Substitutional nitrogen on the oxygen site in Sr6Sc2Al4O15 (space group C2) (site 4c at 0.24 0.3 0.23, in the growth that favours it most) was studied in r2SCAN with HSE06 band edges, where its formation energy with Fermi level in mid gap equals 1.64 eV.

Substitutional sulfur on the chlorine site in Suzuki-type Na6CdCl8 (site 24e at 0.24 0 0, in the growth that favours it most) was studied in r2SCAN with HSE06 band edges, where its formation energy with Fermi level in mid gap equals 1.72 eV.

Within r2SCAN+rVV10 with HSE06 band edges, a lanthanum vacancy in La3CuSnSe7 (space group P63) (in the growth that favours it most) is found to have a formation energy with Fermi level in mid gap of 1.58 eV.

Within r2SCAN with HSE06 band edges, a selenium interstitial in bytízite (Cu3SbSe3) (in the growth that favours it most) is found to have a formation energy with Fermi level in mid gap of 1.76 eV.